{"compound": "Zn2SbI", "space_group": "I-42d, no. 122", "method": "DD-r2SCANH with spin-orbit coupling", "DD-r²SCANH direct–fundamental gap difference E_g,dir − E_g [eV]": 0.00}
{"compound": "HfMo2O8", "space_group": "P-3m1, no. 164", "method": "r2SCAN", "net magnetization [Bohr magnetons per atom]": 0.00}
{"compound": "KAlTe2", "space_group": "C2/c, no. 15", "method": "DD-RSH-CAM with spin-orbit coupling", "calculated smallest vertical gap relative to the band gap E_g, both from DD-RSH-CAM [eV]": 0.00}
{"compound": "LaAl", "space_group": "Pm-3m, no. 221", "method": "a learned potential, harmonic, on a structure that the potential relaxed and DFT didn't", "lowest zone-center optical phonon frequency (MLIP, imaginary shown as negative) [1/cm]": 193, "highest zone-centre mode wavenumber from an ML force field neglecting LO/TO splitting [1/cm]": 193, "lowest phonon frequency at cell-doubling wavevectors from a machine-learning potential (negative if imaginary) [1/cm]": 27, "frequency of the most unstable phonon mode with a machine-learned interatomic potential (negative, or 0 if all modes are stable) [1/cm]": 0, "upper limit of the phonon spectrum predicted by an ML potential [1/cm]": 246, "⟨ω_ph⟩ (ML potential) [1/cm]": 147}
{"compound": "α-WSi2", "method": "isotropic Eliashberg theory in PBEsol", "isotropic Eliashberg T_c [K]": 0.0}
{"compound": "Hf(SCN)2S", "space_group": "C2/m, no. 12", "method": "r2SCAN+rVV10", "remark": "without LO-TO splitting", "highest Γ-point phonon frequency [1/cm]": 2111}
{"compound": "PaUCo2", "space_group": "P2_13, no. 198", "method": "r2SCAN", "Fermi velocity v_F [10⁵ m/s]": 1.98}
{"compound": "KNO2", "space_group": "Cm, no. 8", "method": "HSE06", "calculated E_g^dir [eV]": 4.67}
{"compound": "NaBCl4", "space_group": "I-42m, no. 121", "method": "r2SCAN+rVV10", "ρ [g/cm^3]": 2.18, "cohesive energy [eV per atom]": 3.61}
{"compound": "Li7Si2", "space_group": "Fm-3m", "method": "r2SCAN", "net magnetization [Bohr magnetons per atom]": 0.09}
{"compound": "MgAs2O6", "space_group": "P-31m, no. 162", "method": "r2SCAN", "ρ [g/cm^3]": 5.01, "formation energy with respect to competing phases [meV/atom]": -49, "cohesive energy [eV per atom]": 4.49}
{"compound": "KLuO2", "space_group": "R-3m, no. 166", "method": "HSE06", "calculated electronic band gap [eV]": 5.45}
{"compound": "LiAuAl2Te4", "space_group": "I-4", "method": "r2SCAN", "net magnetization [Bohr magnetons per atom]": 0.00}
{"compound": "Rb2TlSn3I9", "space_group": "P4/mmm, no. 123", "method": "optB86b-vdW", "net magnetization [Bohr magnetons per atom]": 0.00}
{"compound": "GaSiS", "space_group": "R-3m, no. 166", "method": "r2SCAN with spin-orbit coupling", "valence-band-edge spin splitting calculated with r²SCAN [meV]": 0.000, "valence-band-edge Rashba constant calculated with r²SCAN [eV Å]": 0.00, "r2SCAN spin splitting at the conduction band minimum [meV]": 0.000, "r2SCAN Rashba coefficient α_R at the CBM [eV Å]": 0.00, "valley splitting energy at the top of the valence band with the r2SCAN meta-GGA [meV]": 0.000}
{"compound": "1T-Ta2CS2", "method": "r2SCAN+D3", "volume [Å^3/atom]": 15.9}